Computed values

Rb₂P₂S₆ (Immm, #71) by HSE06 → ε_inf 3.70, optical refractive index 1.92, linear birefringence 0.218, below-gap reflectance 0.100, αe 30.2 Å³ per formula unit